Within PBE0, V_Si–O_i in beta-Si3N4 (remark: the host may rearrange around v_Si–O_i(-6); v_Si–O_i(-6) may not be converged; v_Si–O_i can rearrange into a lower defect; v_Si(-4) may not be converged; v_Si can rearrange into a lower defect; the host may rearrange around O_i(-2)) is found to have a pair binding energy ((V_Si-O_i)^-6 from V_Si^-4 + O_i^-2, energy released on pairing) of -1.89 eV.